Simulation summary

With PBE, we obtain for Co2Au2In3Al3 (Pm) (-2.4% biaxial strain in the (001) plane) a lattice constant a of 5.242 Å, a lattice constant b of 4.219 Å, a lattice constant c of 8.019 Å, a density of 8.776 g/cm³, a mean distance to the nearest neighbour of 2.540 Å and a shortest distance from Al to its first shell of neighbours of 2.412 Å.

Calculations on ordered Sn<sub>0.5</sub>Ge<sub>0.5</sub>O<sub>2</sub> (No. 216) with PBE yield a lattice constant a of 8.457 Å, a density of 2.804 g/cm³ and a mean distance to the nearest neighbour of 1.769 Å.

With PBEsol, we obtain for ThCr2Si2-type Ni<sub>2</sub>CeAs<sub>2</sub> a lattice constant a of 4.005 Å, a lattice constant c of 9.998 Å, a density of 8.434 g/cm³ and a mean distance to the nearest neighbour of 2.489 Å.

Calculations on CdIn2Se4 (P-42m) (-0.5% biaxial strain in the (001) plane) with r²SCAN yield a lattice constant a of 5.807 Å, a lattice constant c of 6.065 Å, a density of 5.343 g/cm³, a mean distance to the nearest neighbour of 2.616 Å, a shortest distance from Cd to its first shell of neighbours of 2.659 Å and a longest distance from Cd to its first shell of neighbours of 2.659 Å. Measurements on unstrained CdIn2Se4 (P-42m) find a = 5.823 Å (298 K, a = c) and a density of 5.54 g/cm³ (direct experimental density, not x-ray).